Simulation summary

LAK on r2SCAN geometries run on amorphous InGaZnO4, O atom (bonded to 2 In and 1 Ga; 3.06 Å from the defect) at interstitial H (charge +1; as a hydroxyl; nearest metals In at 2.4 Å, In at 2.6 Å, Ga at 2.9 Å, In at 3.0 Å and Ga at 3.1 Å) (remark: such values missed their lab check; a learned potential made the glass) finished: ¹⁷O quadrupolar coupling constant C_Q = -3.71 MHz
r2SCAN meta-GGA run on amorphous Ga-Zn oxide (Ga:Zn = 1:2), 14 non-hydroxyl O atoms (those within 4 Å of the defect) at interstitial H (charge -1; as a hydroxyl; nearest metals Zn at 2.5 Å, Zn at 2.7 Å, Zn at 2.8 Å, Ga at 2.9 Å and Ga at 3.0 Å) (remark: not checked against measurements; a learned potential made the glass; it may ionize in a larger cell; metals trap two of the electrons, and in HSE06 such forms are almost never as stable as charge +1; without the cell's charged background, about 0.2 eV higher per unit of positive charge) finished: mean O 1s binding energy shift in the initial-state approximation, relative to the same atoms without the defect = -0.08 eV
CCSD(T)//ωB97X-D3(BJ) run on gas-phase ion-pair formation e⁻ + GaH2Me → GaHMe⁺ + H⁻ + e⁻ (remark: not checked against measurements) finished: thermochemical threshold E_th(0 K) = 9.17 eV
ωB97X-D3(BJ) run on the reactant complex of the gas-phase reaction Hf(CH3O)3Cp + Si(OH)(NH2)3 → Hf(OSi(NH2)3)(CH3O)2Cp + CH3OH, singlet; second reactant: a molecular model of a silanol on nitride; surface modeled: silicon nitride finished: r(Hf–O) of the scissile bond = 2.05 Å, Hf–O Mayer BO (bond cleaved in the reaction) = 0.77, r(H–O) of the scissile bond = 0.99 Å, H–O Mayer BO (bond cleaved in the reaction) = 0.85, distance between the Hf and O atoms that become bonded in the reaction = 3.82 Å, MBO of the Hf–O bond that forms in the reaction = 0.03
transition-state theory on HSE06-D3(BJ)//r2SCAN+rVV10 run on GaSb(110) surface without adsorbates, reaction In (adatom) + Ga (top layer) → In (top layer) + Ga (adatom) (an adatom's exchange into the top layer), surface cell area 1.58 nm² (remark: not checked against measurements) finished: log k (base 10, s⁻¹), 400 °C = 4.6, log k (base 10, s⁻¹), 550 °C = 6.1, log k (base 10, s⁻¹), 700 °C = 7.1
transition-state theory on r2SCAN+rVV10 run on model native oxide of Mo: a-MoO3, 4.1 OH nm⁻², reaction O-H* + HfCl4 → O-HfCl3* + HCl at a full inhibitor layer of (dimethylamino)trimethylsilane (bound by SiMe3(NMe2) + H* → SiC3H9* + C2H7N; 2.7 per nm²), less one molecule per cell,, 1.46 nm² periodic slab, gas held at 10 Pa (remark: not checked against measurements; a surface atom is drawn up, over an unknown barrier; an unconfirmed saddle; one patch of a glass that a learned potential made; with estimated vibrations) finished: Arrhenius parameter E_a for the rate constant from the adsorbed state at 250 °C = 0.68 eV, log10(A / s⁻¹) for the reaction from the adsorbed state at 250 °C = 13.1, log k (base 10, k in s⁻¹) for the surface reaction from the adsorbed state at 250 °C = 6.5, log10 of the back-reaction rate constant in s⁻¹ at 250 °C = 12.3, log10 of the fraction of impinging molecules that react at 250 °C = -0.2
scalar-relativistic MP2 run on isolated neutral F–K atom pair, lowest-energy state found, with respect to the isolated atoms (remark: not checked against measurements) finished: potential energy of interaction with the atoms 0.4 Å apart = 814.0 eV, potential energy of interaction with the atoms 0.45 Å apart = 615.5 eV, potential energy of interaction with the atoms 0.5 Å apart = 465.9 eV, potential energy of interaction with the atoms 0.6 Å apart = 258.6 eV, potential energy of interaction with the atoms 0.7 Å apart = 144.8 eV, potential energy of interaction with the atoms 0.8 Å apart = 83.81 eV
r2SCAN meta-GGA run on a C dangling bond (backed by three Si) with added H near the interface of SiO2 on the polar faces of 4H-SiC, 0.9 Å into the 4H-SiC from interface 2, the C face, (000-1), of 4H-SiC against SiO2 (remark: one site in one model; a lower structure may be missing; the same calculation in HSE06 missed its lab check) finished: binding energy (positive if bound) relative to interstitial H 7.0 Å into the 4H-SiC (Fermi level at the VBM of 4H-SiC) = 3.07 eV, binding energy (positive if bound) relative to interstitial H 7.0 Å into the 4H-SiC (Fermi level at mid-gap of 4H-SiC) = 4.37 eV, binding energy (positive if bound) relative to interstitial H 7.0 Å into the 4H-SiC (Fermi level at the CBM of 4H-SiC) = 2.10 eV
r2SCAN ΔSCF on r2SCAN+rVV10 geometries run on clean (111) surface of iridium, O atom (bonded to C and Si, and to Ir of the surface; one of 2 alike) of intact adsorbed Si(OEt)4, coverage = 0.98/nm2 (remark: not checked against measurements) finished: core-level O 1s binding-energy shift (relative to O bonded to C and Si in gaseous Si(OEt)4, after adding the adsorbate-free surface's work function) = 0.25 eV, initial-state part of the O 1s shift (relative to O bonded to C and Si in gaseous Si(OEt)4, after adding the adsorbate-free surface's work function) = 2.66 eV, final-state (screening) part of the O 1s shift (relative to O bonded to C and Si in gaseous Si(OEt)4, after adding the adsorbate-free surface's work function) = -2.41 eV
PBE0-D3(BJ)//ωB97X-D3(BJ) run on gaseous GaMeCl2, name: dichloro(methyl)gallium finished: ionisation energy (vertical) = 10.76 eV
ωB97X-D3(BJ) run on gaseous AlH(NEtMe2)⁺, doublet, cation of: (ethyldimethylamine)hydridoaluminium finished: Hirshfeld partial charge on aluminum = 0.52 e, Hirshfeld charge on the terminal H atom bonded to the central Al = -0.11 e, Hirshfeld charge on the ethyldimethylamine ligand = 0.59 e, spin population (Hirshfeld) of the aluminum atom = 0.78, Hirshfeld N_α − N_β for the terminal H on the central Al = 0.11, Hirshfeld spin population on the ethyldimethylamine ligand = 0.11
ωB97M-V//r2SCAN+rVV10 run on Si(111):H, reaction Si2H6(g) + H* → SiH3* + SiH4(g) (exchange with a surface group; the molecule's Si atom gives one of its own H atoms to the leaving group, and takes the surface's) at a surface Si atom, surface cell area 1.15 nm² (remark: not checked against measurements; a higher saddle may lie on the way) finished: activation barrier from the adsorbed state = 1.73 eV, TS energy vs. separated reactants = 1.46 eV, E_b,rev referenced to the adsorbed products = 1.98 eV, overall kinetic barrier for reaction and desorption (largest cumulative climb between any state and a later one) = 1.73 eV